Simulation summary

[rev-vdW-DF2] a-SiO2 (4.1 OH/nm²), band of the bend of OH bonded to Si (mixed with the Si-O stretch of OH bonded to Si; motion of the slab's own bonds; the lower in wavenumber of 2 such; one mode per cell) at the reacting site before the step O-H* + SiPh(OMe)3 → O-SiPh(OMe)2* + MeOH, simulation cell of 1.5 nm² (remark: not checked against measurements; one small patch, and a learned potential made the glass; less sure, as it couples to atoms that were held): infrared intensity per cell for polarization perpendicular to the surface = 20 km/mol
[PBEsol] clean p(2×2)-reconstructed Si(100) surface with asymmetric dimers, band of the rock of CH3 bonded to Si (mixed with the antisymmetric Si-C stretch of CH3 bonded to Si; the 2nd highest in wavenumber of 3 such; 2 modes per cell) at the reacting site after the step SiMe3(NMe2) → SiMe3* + NMe2*, simulation cell of 1.2 nm² (remark: not checked against measurements; the product may have lower forms; rough, from few k-points): total in-plane IR intensity per cell (both components added) = 13 km/mol
[r2SCAN+rVV10] β-Si3N4(0001) with surface densities of 6.0 nm⁻² for NH2 and 6.0 nm⁻² for NH, band of the symmetric N-H stretch of NH2 bonded to Si (2 modes per cell) at the reacting site after the step N-H* + Hf(NMe2)4 → N-Hf(NMe2)3* + HNMe2, simulation cell of 1.5 nm² (remark: not checked against measurements; the product may have lower forms): infrared intensity per cell for polarization perpendicular to the surface = 11 km/mol